Compound & Space group & System & Functional & Remark & Result \\
\hline
triclinic Au5Ag2In6Sb2 & P1 & substitutional germanium on the indium site (site 4 of 6), 1 out of 12 & HSE06 hybrid DFT & - & DOS near EF (about ±0.4 eV) 0.281 states/eV per atom \\
Ta4NbMo5 & P4/mmm & (110) surface, 9.0 Å film & TASK & - & work function Φ 4.29 eV \\
monoclinic Zr2TiGeO8 & C2/m & neutral germanium on the zirconium site, 36-site supercell & rSCAN & - & theoretical largest gap near EF 2.092 eV; theoretical electronic gap between occupied and empty levels 2.092 eV \\
tetragonal Zr2PdH2(100) surface & I4/mmm & thickness t = 7.9 Å & HSE06 hybrid DFT & - & work function Φ 3.87 eV \\
monoclinic K2CdN12 & C2/m & neutral vacancy on the nitrogen sublattice (site 5 of 6), 45-site supercell & WC & - & total spin moment ms of the cell 1 μ_B; highest spin magnetic moment among all atomic sites 0.336 μ_B \\
InAu3Sn & Pmmn & (001) surface, 9.8 Å film & GAM & - & DOS near EF (about ±0.2 eV) 0.332 states/eV per atom \\
Cu4TlS3 & P4/mmm & neutral S-on-Tl antisite, 32-atom cell, from the pure elements & PET-OMat-S (machine-learned potential) & - & formation energy 1.39 eV \\
orthorhombic Nb4VRu3 & Cmmm & - & GGA-PBEsol & - & cell volume per atom 15.3 Å^3/atom \\
triclinic ordered In0.5Ga0.5S0.25Se0.75 & P1 & neutral vacancy on the selenium sublattice (site 4 of 6), 32-site supercell & DFT-LDA & - & theoretical largest gap near EF 0.552 eV; theoretical electronic gap between occupied and empty levels 0.552 eV \\
K2Sc2Bi2Se & I4/mmm & Cl substituting for Se, 1 in 5 & r2SCAN+D3(BJ) & - & substitution energy E_sub -0.07 eV \\
monoclinic Nb9AlB17 & C2/m & closely spaced dopants & HSE06 hybrid DFT & - & DOS near EF (about ±0.4 eV) 0.292 states/eV per atom \\
Cs2CuMnI2Cl4 & Fmmm & - & LDA+U & - & highest spin magnetic moment among all atomic sites 4.417 μ_B \\
D024 ZrPd3(10-11) surface & - & thickness t = 9.7 Å & r2SCAN meta-GGA & - & work function Φ 4.14 eV \\
TaMo2C & - & (11-20)-oriented film, approximately 8 Å thick, indexed in the ordered unit cell, with V on the outermost Mo sites & GGA-PBEsol & - & work function Φ 3.71 eV \\
tetragonal Y3PdZn2 & P4/mmm & neutral interstitial nitrogen atom, 24-atom supercell, referenced to the pure elements & GGA-PBEsol & - & formation energy -1.90 eV \\
tetragonal Cs2CdSnTe4 & I-42m & - & r2SCAN meta-GGA & - & cell volume per atom 40.6 Å^3/atom \\
hexagonal NaBeSb & P6_3/mmc & - & SevenNet-l3i5+D3(BJ) (machine-learned potential) & - & E_form -0.15 eV per atom \\
K2MoO2S2 & C2/c & (001) surface, 4.1 Å film & r2SCAN+rVV10 & - & conduction band minimum below the vacuum level 3.05 eV \\
tetragonal Y2BiO2 & I4/mmm & substitutional tantalum on the bismuth site, 1 out of 5 & r2SCAN meta-GGA & - & average distance from the dopant site to its 20 nearest neighbors 3.697 Å; relative variation of the volume per atom 3.607 % \\
orthorhombic PbBrI(010) surface & Pnma & thickness t = 11.2 Å & rMS-RPBEl & doubtful: it includes the strain energy of another functional's geometry & specific surface energy 0.01 J m-2 \\
monoclinic Ca3MgPd8 & Cm & neutral vacancy on the palladium sublattice (site 4 of 4), 36-site supercell & HISS & - & DOS near EF (about ±0.4 eV) 0.308 states/eV per atom \\
tetragonal Pd4Au5(110) surface & I4/mmm & thickness t = 12.0 Å & HSE06 hybrid DFT & - & work function Φ 5.28 eV \\
Sn2PtSe6 & P-31m & sheet, 4 layers & DFT-LDA & - & conduction band minimum below the vacuum level 5.00 eV \\
HgO & P3221 & Fe substituting for Hg, 1 in 12 & PBEsol+DMFT & - & largest screened d-shell local moment in the paramagnetic phase 4.704 μ_B; instantaneous d-shell moment (maximum over sites) 4.733 μ_B \\
trigonal SrMg2P2O8(10-11) surface & P-3 & thickness t = 11.8 Å & GGA-PBEsol & - & VBM depth below vacuum 6.44 eV \\
cubic YPo & Fm-3m & - & vdW-DF2 & - & DOS near EF (about ±0.4 eV) 0.746 states/eV per atom \\
Co3PtNi2 & - & (001) film, about 10 Å thick, with Cu for the outermost Co & HSE06 hybrid DFT & doubtful: the run may have ended in a false, metastable or unconverged electronic or spin state & DOS near EF (about ±0.2 eV) 0.265 states/eV per atom; spin polarization near EF -0.16 %; highest spin magnetic moment among all atomic sites 2.155 μ_B \\
HfRhSi & - & (100)-oriented film, thickness ~13 Å, Nb replacing the outermost Hf atoms & HISS & doubtful & work function Φ 3.68 eV \\
cubic Mn8N(111) surface & Fm-3m & thickness t = 4.1 Å & GGA-PBEsol & doubtful & work function Φ 5.24 eV \\
Ti3C2N & Immm & (010) surface, 6.4 Å film & HSE06 hybrid DFT & - & theoretical band-gap energy 0.00 eV \\
rhombohedral ScBi2InO6 & R3 & substitutional cadmium on the scandium site, dopant: Cd, 14.3% & r2SCAN meta-GGA & - & total spin moment ms of the cell 0.976 μ_B; highest spin magnetic moment among all atomic sites 0.061 μ_B \\
Ruddlesden-Popper dibarium stannate(100) surface & - & thickness t = 8.3 Å & HSE06 hybrid DFT & - & specific surface energy 0.85 J m-2 \\